PBEsol gives InGaPSb (#156) (-2% biaxial strain in the (0001) plane) (remark: without LO-TO splitting) a highest zone-center phonon frequency of 308 cm⁻¹. PET-MAD-S 1.6 (machine-learned potential) predicts that FrTl2TaO4 (#121) (remark: without LO-TO splitting) has a highest zone-center phonon frequency of 829 cm⁻¹. LDA predicts that NaLiSe (P4/nmm) (remark: without LO-TO splitting) has a highest zone-center phonon frequency of 419 cm⁻¹. SOGGA predicts that InGaSb2 (#115) (remark: without LO-TO splitting) has a highest zone-center phonon frequency of 209 cm⁻¹. r2SCAN gives Au4BC (#123) (remark: without LO-TO splitting) a highest zone-center phonon frequency of 195 cm⁻¹. PET-OMAD-S (machine-learned potential) gives AgV2Ga4 (#139) (remark: without LO-TO splitting) a highest zone-center phonon frequency of 281 cm⁻¹. r2SCAN gives Hf2Nb2C3N (#47) (remark: without LO-TO splitting) a highest zone-center phonon frequency of 706 cm⁻¹. HSE06 gives Ag2Cu3Al3 (#155) (remark: without LO-TO splitting) a highest zone-center phonon frequency of 331 cm⁻¹. r2SCAN gives BaCaPBr (#166) (remark: without LO-TO splitting) a highest zone-center phonon frequency of 265 cm⁻¹. HISS+SOC predicts that Ba3MoO6 (#12) (remark: without LO-TO splitting) has a highest zone-center phonon frequency of 816 cm⁻¹. r2SCAN gives Co3CuAl2 (#99) (+1.5% biaxial strain in the (001) plane) (remark: without LO-TO splitting) a highest zone-center phonon frequency of 335 cm⁻¹. PET-MAD-S 1.6 (machine-learned potential) gives CuInAl3GaO8 (#160) (-1.5% biaxial strain in the (0001) plane) (remark: without LO-TO splitting) a highest zone-center phonon frequency of 782 cm⁻¹.